Computed values

PBE0 run on Ag4TeO4S [P213], Mn_Ag (6-fold site), 1 out of 16 finished: net spin moment of the cell = 4 μB, largest spin moment on one atom = 4.472 μB
r²SCAN+rVV10 run on Cu3P2O8 [R3], H_i^×, simulation box of 26 atoms (remark: not the ground state) finished: net spin moment of the cell = 5 μB, largest spin moment on one atom = 0.640 μB
HSE06 hybrid DFT run on LiRbBr2 [P4/nmm], Te_Br (6-fold site), 1 out of 16 finished: net spin moment of the cell = 1 μB, largest spin moment on one atom = 0.524 μB
GAM run on ZnTe [F-43m], P_Zn, 1 out of 16 (remark: doubtful) finished: net spin moment of the cell = 0.986 μB, largest spin moment on one atom = 0.298 μB
HSE06+D3(BJ) run on Te4O9 [R-3], Sb_Te (6-fold site), 1 out of 8 (remark: doubtful) finished: net spin moment of the cell = 0.250 μB, largest spin moment on one atom = 0.017 μB
r²SCAN+rVV10 run on Mo2W2STe7 [P1], Bi_Te (site 6 of 7), 1 out of 14 (remark: doubtful: the moment doesn't fit the electron count, so bands are partly filled on this k-mesh) finished: net spin moment of the cell = 0.559 μB, largest spin moment on one atom = 0.118 μB
r2SCAN meta-GGA run on HgBaSe2 [Pmc21], Cl_Se (site 4 of 4), 1 out of 16 (remark: doubtful) finished: net spin moment of the cell = 0.333 μB, largest spin moment on one atom = 0.052 μB
r²SCAN+rVV10 run on YAP (AlYO3), Cd_Al, 1 out of 8 finished: net spin moment of the cell = 1 μB, largest spin moment on one atom = 0.181 μB
r2SCAN meta-GGA run on Ba2ZnReO6 [Fm-3m], neutral O vacancy, 40-atom cell finished: net spin moment of the cell = 6 μB
DFT-LDA run on Sc4GeO8 [C2/m], V_Sc^× (4-fold site), simulation box of 26 atoms finished: net spin moment of the cell = 1 μB, largest spin moment on one atom = 0.663 μB
rVV10 run on ZrSn3S6Se2 [P3m1], P substituting for S (site 4 of 6), 1 in 18 finished: net spin moment of the cell = 1 μB, largest spin moment on one atom = 0.362 μB
vdW-DF2 run on PbFCl-type CaHCl [P4/nmm], V_H^×, simulation box of 48 atoms finished: net spin moment of the cell = 1.001 μB, largest spin moment on one atom = 0.066 μB